Simulation summary

PbTa2O6 (Pnma) by r2SCAN meta-GGA → volume per atom 13.4 Å3/atom
L21 Co₂FeSn by the study of a magnetic slab (r2SCAN) → m_surf − m_bulk for the most magnetic element -0.03 Bohr magnetons
hexagonal SrBe₃O₄ (#190) by r2SCAN+rVV10, averaged at 300 K → mean hole effective mass m_h* 1.97 mₑ
triclinic AgZn₃GaSe₅ (#1) by r2SCAN meta-GGA → magnetic moment per atom 0.00 Bohr magnetons per atom
rhombohedral BiNi₇S₁₆ (#148) by r2SCAN meta-GGA → shear modulus of elasticity 50 GPa, elastic modulus (E) 125 GPa
Bi3Te2S (P-3m1) by r2SCAN+rVV10 → magnetic moment per atom 0.00 Bohr magnetons per atom
triclinic Ca₇Sn₁₆WO₃₂ (#1) by r2SCAN meta-GGA → volume per atom 15.2 Å3/atom
hexagonal Zr₂IrAl₃ (#194) by r2SCAN meta-GGA → bulk modulus K 152 GPa
cubic PtAg₃ (#221) by r2SCAN meta-GGA → shear modulus of elasticity 36 GPa, elastic modulus (E) 99 GPa
Zr₃InC₂ MAX phase by r2SCAN meta-GGA → E_form -0.92 eV per atom
trigonal K₂BaMg(PO₄)₂ (#164) by r2SCAN+U, scaled to measurement → Mn²⁺ emission energy (r2SCAN+U) 2.15 eV
monoclinic Cd₂Sn₂As₃N (#5), face: (1 1 0) by r2SCAN+rVV10, with faces that a learned potential relaxed and DFT didn't → E_f (5 nm NP, from slabs relaxed by MLIP, not DFT) 0.098 eV per atom
orthorhombic ZnSnAsP (#24) by HSE06 hybrid DFT → calculated energy band gap 1.14 eV
orthorhombic Ca₂MoO₄ (#61) by r2SCAN meta-GGA → E_form -2.76 eV per atom
Ca3Mn2O7 (Cmc21) by r2SCAN meta-GGA → proportion of the equilibrium particle surface occupied by the dominant facet type 39 %, area-weighted mean surface energy from the Wulff construction 1.161 J/m2
tetragonal PrZnGeO (#129) by r2SCAN meta-GGA (remark: 4f moments left out) → magnetic moment per atom 0.00 Bohr magnetons per atom
SrAg2Se2 (P-3m1) by r2SCAN meta-GGA → calculated direct gap E_g^dir 1.00 eV
monoclinic Pb₂Ti₃O₈ (#12), Brᵢ by r2SCAN+rVV10, against HSE06's band edges → E_C − E_D 1.51 eV, acceptor level position above E_v 1.30 eV, energy separation between the deepest defect level and the nearest band edge 1.30 eV
orthorhombic TiCu₃Zn (001) (#63) by r2SCAN meta-GGA (remark: on (001), with the saddle 0.28 eV below the gas) → r2SCAN activation energy for H₂ dissociation from the gas phase 0 eV
orthorhombic Bi₂₄V₂O₄₁ (#16), Mn_V by the study of a defect (r2SCAN, against HSE06's band edges) → energy of formation of the defect with the Fermi energy at the gap centre, in the growth limit that favours it 0.26 eV
tetragonal Be₇Cd₈ZnSi₁₆As₃₂ (121) (#82) by r2SCAN meta-GGA (remark: may be polar) → specific surface energy 0.80 J/m2
orthorhombic Pd₂Te (#62), Sᵢ by r2SCAN meta-GGA (remark: with the framework broken) → interstitial sulfur binding energy -0.75 eV
TaMoS4 (Pm) by r2SCAN+D4 → crystal density 5.94 g/cc, energy relative to the most stable decomposition products 9 meV atom⁻¹
In31IrTe16Se32 (Cm) by r2SCAN+rVV10 → shear modulus of elasticity 12 GPa, elastic modulus (E) 29 GPa
A15 Mo₃Sn (210) by r2SCAN+rVV10 → WF 4.43 eV
triclinic Ti₂Ta₄Nb₅ (#2) by r2SCAN meta-GGA → shear modulus of elasticity 41 GPa, elastic modulus (E) 115 GPa
tetragonal AgHg₂GaTe₄ (#121) by HSE06+D3 → calculated direct gap E_g^dir 0.73 eV, calculated electronic band gap E_g with SOC included 0.45 eV, crystal density 7.22 g/cc, energy relative to the most stable decomposition products 4 meV atom⁻¹
tetragonal ZrRh₂Cu (#123) by r2SCAN+rVV10 → current spin polarization P (majority minus minority) 0.00 %, v_F (rms) 3.85 10⁵ m/s, lowest Drude plasma frequency in any crystal direction 3.75 eV, electron mean free path–resistivity product λρ_0 11.5 10⁻¹⁶ Ω m², best-axis resistivity scaling figure of merit ρ_0 × λ 9.8 10⁻¹⁶ Ω m², resistivity–mean free path product along the least favorable axis 17.6 10⁻¹⁶ Ω m²
tetragonal YIn(PO₄)₂ (#119) by r2SCAN+rVV10 → crystal density 4.77 g/cc, energy relative to the most stable decomposition products 23 meV atom⁻¹, atomisation energy per atom 5.88 eV per atom
orthorhombic TlCaHfF₇ (#63) by r2SCAN meta-GGA → electronic dielectric permittivity ε_el (r2SCAN meta-GGA) 2.42
tetragonal NdGaSb₂ (#122) by r2SCAN meta-GGA → volume per atom 26.9 Å3/atom
monoclinic Ti₃₂C₂₄ON₈ (#8), no spin by r2SCAN meta-GGA → volume per atom 9.9 Å3/atom